First-principles data

InGaB2N4 (I-42m) by AFQMC -> crystal binding energy relative to isolated atoms 4.946 eV per atom
HgBeS<sub>2</sub> (No. 160) by AFQMC -> crystal binding energy relative to isolated atoms 3.150 eV per atom
Ag<sub>2</sub>SrS<sub>2</sub> (No. 164) by AFQMC -> crystal binding energy relative to isolated atoms 3.700 eV per atom
AlCsH<sub>4</sub> (No. 216) by AFQMC -> crystal binding energy relative to isolated atoms 2.571 eV per atom